First-principles data

Q: What does HSE06 hybrid DFT give for BaSrTiHfO6 (space group I-4) (+1% biaxial strain in the (110) plane)?
A: The calculated energy gap is 4.05 eV.

Q: What does HSE06@PBE give for SbPO<sub>5</sub> (space group Cc, #9)?
A: The calculated energy gap is 3.08 eV.

Task: estimate the DFT (PBEsol) result for TaCo (space group P-6m2).
Answer: calculated energy gap 0.00 eV

Q: What does DFT (PBE) give for In<sub>3</sub>NPAs (space group P3m1, #156) (uniaxially strained by +0.75% along [0001])?
A: The calculated energy gap is 0.00 eV.